Calculated properties

PBEsol ΔSCF on r2SCAN+rVV10 geometries run on H-terminated Si(100)-(2×1) (one H per dimer atom), Sn atom (in C6H18N3Sn; bonded to 3 N, and to Si of the surface) of reacted Sn(NMe2)4 (split into C6H18N3Sn (on Si) and C2H6N (on Si)), adsorbed at a surface density of 0.85 × 10¹⁴ per cm² (remark: not checked against measurements; other products may be lower) finished: core-level Sn 3d5/2 binding-energy shift (relative to Sn bonded to 4 N in gaseous Sn(NMe2)4) = -1.09 eV
PBEsol ΔSCF on r2SCAN+rVV10 geometries run on gaseous tin tetrafluoride (SnF4), Sn atom (bonded to 4 F), gas phase, single molecule finished: core-level Sn 3d5/2 binding-energy shift (relative to Sn bonded to 4 C in gaseous SnMe4) = 4.70 eV
RPBE ΔSCF on r2SCAN+rVV10 geometries run on bare Ir(111), Sn atom (in Cl3Sn; bonded to 3 Cl, and to Ir of the surface) of reacted SnCl4 (split into Cl3Sn (on Ir) and Cl (on Ir)), coverage 0.98 per nm² (remark: not checked against measurements; other products may be lower) finished: Sn 3d5/2 chemical shift from tin bonded to 4 Cl in the free SnCl4 molecule, vacuum-referenced by adding the adsorbate-free surface's work function = -3.95 eV
RPBE ΔSCF on r2SCAN+rVV10 geometries run on bare Rh(111), Sn atom (in C6H18N3Sn; bonded to 3 N, and to Rh of the surface) of reacted Sn(NMe2)4 (split into C6H18N3Sn (on Rh) and C2H6N (on Rh)), coverage 1.01 per nm² (remark: not checked against measurements; other products may be lower) finished: core-level Sn 3d5/2 binding-energy shift (relative to Sn bonded to 4 N in gaseous Sn(NMe2)4, after adding the adsorbate-free surface's work function) = -0.79 eV